Simulation summary

compound & symmetry & case & method & result \\
\hline
Si2GeO6 & No. 21 & +1.6% (001) biaxial strain & PET-OMat-S (machine-learned potential) & strain energy Es 2.833 meV/atom; mean in-plane stress (negative in compression) 1.903 GPa \\
InGaO3 & Cm & +1% uniaxial strain along [010] & PET-MAD-S 1.6 (machine-learned potential) & strain energy Es 0.788 meV/atom; uniaxial stress (tension positive) 2.156 GPa \\